Simulation summary

Compound & Symmetry & Case & Method & Remark & Result \\
\hline
BiITe & - & 2D sheet, +2% biaxial strain in its plane & BLYP & doubtful & electron affinity 4.60 eV \\
As$_2$Mo & Pa$\bar{3}$, no. 205 & - & PBEsol & - & density of states within about 0.4 eV of the Fermi level 0.859 states/eV per atom; spin polarisation near the Fermi level 26.14 %; largest spin moment on one atom 1.675 μB; energy relative to the C2/m structure 696.2 meV/atom \\
CdSe$_3$Te$_4$Zn$_6$ & R3m, no. 160 & - & Stillinger-Weber (force field) & - & volume 26.5 Å³/atom \\
Mg$_3$SeTe$_2$ & I$\bar{4}$m2, no. 119 & - & B3LYP & - & computed smallest direct gap 3.509 eV \\
BiFe$_6$Ga & P$\bar{6}$m2, no. 187 & no spin & r2SCAN & - & volume 12.1 Å³/atom \\
Ge2Bi2Te5 & Cm & +1% biaxial strain in the (100) plane & PBE & - & electron effective mass 0.17 m_e \\
CdSb$_4$Zn$_5$ & P$\bar{4}$2m, no. 111 & - & SevenNet-0 (machine-learned potential) & - & volume 26.9 Å³/atom \\
CdMn$_2$PdSb$_2$ & Pm, no. 6 & - & PBEsol & doubtful: the cells may differ in a second way, such as a distortion that only some of them made, so their differences needn't come from the stated change & density 8.122 g/cm³; mean distance to the nearest neighbour 2.667 Å; lattice constant a 6.775 Å; lattice constant b 4.352 Å; lattice constant c 7.943 Å; β of the conventional cell 92.31 ° \\